monoclinic HfO2 [P2_1/c, No. 14], pair made of a Sr atom occupying a Hf lattice site and a Cu interstitial, ground-state structure at each charge state q
functional: hybrid DFT (HSE06)
remark: not checked against measurements
relaxation volume in charge state -1 with the Fermi level at the valence band maximum: 16.9 Å^3
charge-state -1 relaxation volume, Fermi level pinned to the conduction band edge: 16.9 Å^3
linear strain dependence of the formation energy under in-plane biaxial tension on (001), defect charge -1, Fermi level pinned at the valence band edge: -412 meV/%
slope of defect formation energy vs. tensile strain, uniaxial stress along [100], charge -1, Fermi level at the valence band edge: -150 meV/%

VSi2 [P6_222, No. 180], interstitial C diffusion, at the highest-energy saddle point for 3D diffusion, C coordinated by 2 Si and 2 V
functional: DFT (r2SCAN)
remark: rough, from a coarse k-mesh
defect relaxation volume: 11.5 Å^3

hexagonal La2O3, pair made of a Hf atom occupying a La lattice site and a native O interstitial, ground-state structure at each charge state q
functional: HSEsol
remark: not checked against measurements
relaxation volume in charge state +2 with the Fermi level at the valence band maximum: 7.1 Å^3
charge-state +2 relaxation volume, Fermi level pinned to the conduction band edge: 7.4 Å^3

AlN, pair made of a C atom occupying a N lattice site and a S atom occupying a N lattice site, ground-state structure at each charge state q
functional: hybrid DFT (HSE06)
remark: the pair may not be bound; not checked against measurements
relaxation volume in charge state +2 with the Fermi level at the valence band maximum: 13.7 Å^3
charge-state +2 relaxation volume, Fermi level pinned to the conduction band edge: 27.7 Å^3
linear strain dependence of the formation energy under in-plane biaxial tension on (001), defect charge +2, Fermi level pinned at the valence band edge: -201 meV/%
dE_f/dε for uniaxial stress ∥ [100] (ε > 0 in tension, q = +2, E_F = E_VBM, min. over orientations): -93 meV/%
upper limit over orientations of the formation energy vs. tensile strain slope, uniaxial stress along [100], charge +2, Fermi energy at the valence band edge: -61 meV/%

GaAs, Pd atom occupying a Ga lattice site, ground-state structure at each charge state q
functional: DD-r2SCAN
remark: the spin is unsure
relaxation volume in charge state 0: 0.4 Å^3
rate of change of formation energy with (001) in-plane biaxial tensile strain at charge 0: -2 meV/%
slope of defect formation energy vs. axial tensile strain, uniaxial stress in the [110] direction, q = 0: -1 meV/%

theta-Al2Cu, Y atom occupying a Cu lattice site
functional: DFT (PBEsol)
remark: not checked against measurements
defect relaxation volume: 26.4 Å^3
slope of the defect formation energy versus biaxial strain in the (001) plane (tensile positive): -112 meV/%
lowest slope of formation energy vs. tensile strain among defect orientations, uniaxial stress along [100]: -53 meV/%
strain derivative of the defect formation energy for uniaxial stress along [100] (tensile strain positive), maximum over defect orientations: -20 meV/%

HfN [Fm-3m], He migration by the interstitial mechanism, at the highest saddle for diffusion in three dimensions, He next to 2 Hf and 2 N
functional: DFT (r2SCAN)
remark: rough, from a coarse k-mesh
defect relaxation volume: 7.5 Å^3

CdTe, Cu atom occupying a Cd lattice site, ground-state structure at each charge state q
functional: hybrid DFT (HSE06)
remark: not checked against measurements
relaxation volume in charge state -1 with the Fermi level at the valence band maximum: -22.8 Å^3
charge-state -1 relaxation volume, Fermi level pinned to the conduction band edge: -36.6 Å^3
linear strain dependence of the formation energy under in-plane biaxial tension on (001), defect charge -1, Fermi level pinned at the valence band edge: 40 meV/%
slope of defect formation energy vs. tensile strain, uniaxial stress along [110], charge -1, Fermi level at the valence band edge: 20 meV/%